alpha-quartz silica [P3221, trigonal], oxygen self-interstitial adjacent to a substitutional zirconium impurity at the silicon site, net spin 1 μB at charge -1 and 0 μB at charge -2, in a metastable form at charge -2
functional: r2SCAN meta-GGA
remark: one vibration describes it poorly; such values missed their lab check
mean number of phonons emitted (Huang–Rhys factor) on relaxing in charge state -1 from the charge -2 geometry: 38
effective phonon frequency ħΩ for charge state -1 in the -1/-2 configuration coordinate diagram: 43 meV
mean number of phonons emitted (Huang–Rhys factor) on relaxing in charge state -2 from the charge -1 geometry: 37
effective phonon frequency ħΩ for charge state -2 in the -1/-2 configuration coordinate diagram: 54 meV

monoclinic zirconium dioxide [P21/c, monoclinic], substitutional gold impurity at the zirconium site, net spin 0 μB at charge +1 and 1 μB at charge 0
functional: r2SCAN meta-GGA
remark: one charge is never the lowest (negative U); one vibration describes it poorly; from an extrapolated curve; such values missed their lab check
mean number of phonons emitted (Huang–Rhys factor) on relaxing in charge state +1 from the charge 0 geometry: 58

gallium nitride, substitutional phosphorus impurity at the nitrogen site adjacent to a substitutional calcium impurity at the gallium site, net spin 0 μB at charge +1 and 1 μB at charge 0, in a metastable form at charge 0
functional: DD-r2SCAN
remark: a lower electronic state was found; one vibration describes it poorly; such values missed their lab check
mean number of phonons emitted (Huang–Rhys factor) on relaxing in charge state +1 from the charge 0 geometry: 34
effective phonon frequency ħΩ for charge state +1 in the +1/0 configuration coordinate diagram: 46 meV
mean number of phonons emitted (Huang–Rhys factor) on relaxing in charge state 0 from the charge +1 geometry: 73
effective phonon frequency ħΩ for charge state 0 in the +1/0 configuration coordinate diagram: 31 meV

zinc-blende GaAs [F-43m], interstitial C, net spin 2 μB at charge 0 and 1 μB at charge -1
functional: r2SCAN meta-GGA
remark: the spin is unsure; one vibration describes it poorly; such values missed their lab check
mean number of phonons emitted (Huang–Rhys factor) on relaxing in charge state 0 from the charge -1 geometry: 42
effective phonon frequency ħΩ for charge state 0 in the 0/-1 configuration coordinate diagram: 8 meV
mean number of phonons emitted (Huang–Rhys factor) on relaxing in charge state -1 from the charge 0 geometry: 29
effective phonon frequency ħΩ for charge state -1 in the 0/-1 configuration coordinate diagram: 15 meV
emission bandwidth at 0 K for hole capture by a center of charge -1: 0.13 eV

zinc oxide, substitutional iridium impurity at the zinc site, net spin 2 μB at charge +1 and 3 μB at charge 0
functional: DD-r2SCAN
remark: a lower electronic state was found; one vibration describes it poorly; from an extrapolated curve; such values missed their lab check
mean number of phonons emitted (Huang–Rhys factor) on relaxing in charge state 0 from the charge +1 geometry: 64

InGaZnO4 [P2/m], Sn on Ga's site next to interstitial F, with its cations ordered, net spin 1 μB at charge +1 and 0 μB at charge 0
functional: DD-r2SCAN
remark: one vibration describes it poorly; from an extrapolated curve; such values missed their lab check
mean number of phonons emitted (Huang–Rhys factor) on relaxing in charge state +1 from the charge 0 geometry: 57

α-aluminum oxide [R-3c, rhombohedral], oxygen-site vacancy adjacent to a substitutional nitrogen impurity at the oxygen site, net spin 0 μB at charge +3 and 1 μB at charge +2, in a metastable form at charge +2
functional: HISS
remark: it has rearranged away from the named sites; a lower electronic state was found; one vibration describes it poorly; such values missed their lab check
mean number of phonons emitted (Huang–Rhys factor) on relaxing in charge state +3 from the charge +2 geometry: 64
effective phonon frequency ħΩ for charge state +3 in the +3/+2 configuration coordinate diagram: 47 meV
mean number of phonons emitted (Huang–Rhys factor) on relaxing in charge state +2 from the charge +3 geometry: 85
effective phonon frequency ħΩ for charge state +2 in the +3/+2 configuration coordinate diagram: 56 meV